Calculated properties

NbP5O15 (P1) by r2SCAN -> electronic contribution to the dielectric constant 2.82, minimum optical vibrational frequency 67 cm^-1, frequency of the highest optical mode at the Γ point (LO–TO splitting included) 1387 cm^-1, 1/ε_∞ − 1/ε_0 0.227
Ca2Ti3O8 (Cmm2) by r2SCAN -> electronic contribution to the dielectric constant 4.03, lowest zone-center optical phonon frequency 57 cm^-1, frequency of the highest optical mode at the Γ point (LO–TO splitting included) 934 cm^-1, mean infrared-active phonon frequency 95 cm^-1
Pr2CoScO6 (P21/c) by r2SCAN -> electronic contribution to the dielectric constant 5.48, minimum optical vibrational frequency 89 cm^-1, frequency of the highest optical mode at the Γ point (LO–TO splitting included) 712 cm^-1, maximum refractive index n over all polarization directions 2.35, largest principal Born effective charge of Sc 4.63 e
beta-TaON (P21/c) by r2SCAN -> electronic contribution to the dielectric constant 7.90, lowest zone-center optical phonon frequency 130 cm^-1, frequency of the highest optical mode at the Γ point (LO–TO splitting included) 845 cm^-1
TaO2(ClO2) (P2) by r2SCAN -> electronic contribution to the dielectric constant 4.07
SrS4O13 (C2/c) by r2SCAN -> electronic contribution to the dielectric constant 2.37
Na3MoO4Cl (P4/nmm) by r2SCAN -> electronic contribution to the dielectric constant 2.58, minimum optical vibrational frequency 86 cm^-1, frequency of the highest optical mode at the Γ point (LO–TO splitting included) 920 cm^-1, frequency of Na vibrating in phase with its periodic images 189 cm^-1
Ba2AlTaO6 (Fm-3m) by r2SCAN -> electronic contribution to the dielectric constant 4.31, lowest zone-center optical phonon frequency 141 cm^-1, frequency of the highest optical mode at the Γ point (LO–TO splitting included) 782 cm^-1, mean infrared-active phonon frequency 252 cm^-1
Ca2MgWO6 (P21/c) by r2SCAN -> electronic contribution to the dielectric constant 4.08, lowest zone-center optical phonon frequency 92 cm^-1, frequency of the highest optical mode at the Γ point (LO–TO splitting included) 832 cm^-1, mean infrared-active phonon frequency 237 cm^-1
Ba2(IO3)(OH)3 (P31m) by r2SCAN -> electronic contribution to the dielectric constant 3.36
delafossite AgScO2 by r2SCAN -> electronic contribution to the dielectric constant 5.38, minimum optical vibrational frequency 93 cm^-1, frequency of the highest optical mode at the Γ point (LO–TO splitting included) 689 cm^-1, maximum refractive index n over all polarization directions 2.35, largest principal Born effective charge of Sc 4.29 e
tetragonal LiYO2 (I41/amd) by PBEsol -> electronic contribution to the dielectric constant 3.84, lowest zone-center optical phonon frequency 26 cm^-1, frequency of the highest optical mode at the Γ point (LO–TO splitting included) 684 cm^-1, 1/ε_∞ − 1/ε_0 0.227
Rb2SnCl4 (C2/m) by r2SCAN -> electronic contribution to the dielectric constant 3.21
LuOBr (P4/nmm) by r2SCAN -> electronic contribution to the dielectric constant 3.85, lowest zone-center optical phonon frequency 58 cm^-1, frequency of the highest optical mode at the Γ point (LO–TO splitting included) 594 cm^-1, mean infrared-active phonon frequency 65 cm^-1
CsKO (F-43m) by r2SCAN -> electronic contribution to the dielectric constant 3.50, minimum optical vibrational frequency 124 cm^-1, frequency of the highest optical mode at the Γ point (LO–TO splitting included) 303 cm^-1, frequency of K vibrating in phase with its periodic images 119 cm^-1
RhAsSe (P213) by r2SCAN -> electronic contribution to the dielectric constant 18.66
RbSn2Br5 (I4/mcm) by r2SCAN -> electronic contribution to the dielectric constant 4.65
Lu2ZrH2O4 (I4/mmm) by r2SCAN -> electronic contribution to the dielectric constant 4.82, lowest zone-center optical phonon frequency 72 cm^-1, frequency of the highest optical mode at the Γ point (LO–TO splitting included) 1194 cm^-1
BaAg2S2 (P-3m1) by r2SCAN -> electronic contribution to the dielectric constant 6.42, lowest zone-center optical phonon frequency 52 cm^-1, frequency of the highest optical mode at the Γ point (LO–TO splitting included) 255 cm^-1, mean infrared-active phonon frequency 119 cm^-1
NaTaO3 (R3m) by r2SCAN -> electronic contribution to the dielectric constant 4.55
Rb2Th2P3F (R-3m) by r2SCAN -> electronic contribution to the dielectric constant 7.34, lowest zone-center optical phonon frequency 44 cm^-1, frequency of the highest optical mode at the Γ point (LO–TO splitting included) 305 cm^-1, lowest polar transverse optical phonon frequency ω_TO 78 cm^-1, static birefringence 1.70
NaLi2Cl3 (Cmc21) by r2SCAN -> electronic contribution to the dielectric constant 2.28, lowest zone-center optical phonon frequency 64 cm^-1, frequency of the highest optical mode at the Γ point (LO–TO splitting included) 425 cm^-1, mean infrared-active phonon frequency 189 cm^-1
KBi2CuS4 (C2/m) by r2SCAN -> electronic contribution to the dielectric constant 8.39
Hg2SnSe4 (I-42m) by r2SCAN -> electronic contribution to the dielectric constant 8.54, minimum optical vibrational frequency 33 cm^-1, frequency of the highest optical mode at the Γ point (LO–TO splitting included) 239 cm^-1, maximum refractive index n over all polarization directions 2.93, average Born effective charge of Sn 3.09 e
Na4Ba3SrH12 (Pm) by r2SCAN -> electronic contribution to the dielectric constant 3.59, lowest zone-center optical phonon frequency 56 cm^-1, frequency of the highest optical mode at the Γ point (LO–TO splitting included) 1055 cm^-1, mean infrared-active phonon frequency 226 cm^-1
KNaCa2(BO3)2 (P-6) by r2SCAN -> electronic contribution to the dielectric constant 2.69, minimum optical vibrational frequency 75 cm^-1, frequency of the highest optical mode at the Γ point (LO–TO splitting included) 1347 cm^-1, 1/ε_∞ − 1/ε_0 0.262
NaO2H (Cm) by HSE06 -> electronic contribution to the dielectric constant 2.26, lowest zone-center optical phonon frequency 107 cm^-1, frequency of the highest optical mode at the Γ point (LO–TO splitting included) 3030 cm^-1
α-Bi2O2(SeO3) by HSE06 -> electronic contribution to the dielectric constant 4.26, lowest zone-center optical phonon frequency 12 cm^-1, frequency of the highest optical mode at the Γ point (LO–TO splitting included) 852 cm^-1
Tl2HgGeSe4 (I-42m) by r2SCAN -> electronic contribution to the dielectric constant 9.19
AgCa2YS4 (Cmmm) by r2SCAN -> electronic contribution to the dielectric constant 5.58, minimum optical vibrational frequency 16 cm^-1, frequency of the highest optical mode at the Γ point (LO–TO splitting included) 336 cm^-1, ν(Ag) with the other atoms fixed 35 cm^-1
LiCl (P63mc) by r2SCAN -> electronic contribution to the dielectric constant 2.39, lowest zone-center optical phonon frequency 75 cm^-1, frequency of the highest optical mode at the Γ point (LO–TO splitting included) 445 cm^-1, mean infrared-active phonon frequency 323 cm^-1; vs observed: LiCl (Fm-3m): electronic permittivity 2.75
CaBr2O4 (Fddd) by r2SCAN -> electronic contribution to the dielectric constant 3.89, lowest zone-center optical phonon frequency -58 cm^-1, frequency of the highest optical mode at the Γ point (LO–TO splitting included) 738 cm^-1